Computed values

Co2PaReO8 (space group No. 65) by r2SCAN+U => mh* along c 2.5 m_0, hole effective mass along the a axis 2.7 m_0, b-axis hole effective mass 9.0 m_0